clean NiSi(010) surface (indexed in Pnma with b as the shortest axis), surface Ni atom (bonded to 5 Si, and to Cl of the adsorbate; level with the adsorbate-free surface's top heavy atom) beside reacted SnCl4 (split into Cl2Sn (on Ni and Si) and 2 × Cl (on Si)), adsorbate coverage of 0.89 per nm² by RPBE ΔSCF on r²SCAN+rVV10 geometries (remark: its lab check passed, but had no case like this; the thin slab distorts; the surface is metastable, as it has a lower form; other products may be lower) → E_B(Ni 2p3/2) − E_B(substrate Ni 2p3/2) -1.16 eV